Computed values

PBEsol+D3(BJ) predicts that a 2D slab of BiSb3Te2Se4 (remark: doubtful: it includes the strain energy of another functional's geometry) has a mixing energy relative to isostructural BiSb3Te6 and BiSb3Se6 sheets of 18.47 meV atom⁻¹.
PET-OMat-S+D3(BJ) (machine-learned potential) predicts that a sheet of BiSb3TeSe5 has a mixing energy relative to isostructural BiSb3Te6 and BiSb3Se6 sheets of 19.68 meV atom⁻¹.